V4SiSe8 in F-43m, No. 216 by DFT-r2SCAN => theoretical energy band gap 0.00 eV
W6V5Ti(001) surface in Immm, No. 71, 6.5 Å thick film by DFT-r2SCAN => theoretical energy band gap 0.00 eV
NiPdPtFe in I-4m2, No. 119 by DFT-r2SCAN => theoretical energy band gap 0.00 eV
TaFeGe in P-62m, (10-10) surface, 16.1 Å film by DFT-r2SCAN => theoretical energy band gap 0.00 eV
Zr2TiIr2RhIn3 in Amm2 by DFT-PBEsol => theoretical energy band gap 0.00 eV
MoRu3Al2 in P4/mmm by DFT-PBEsol => theoretical energy band gap 0.00 eV
InAl3Fe6Si6 in P1, No. 1 by DFT-HSE06 => theoretical energy band gap 0.96 eV
Cs2RuF2I4 in I4/mmm by optB88-vdW => theoretical energy band gap 0.46 eV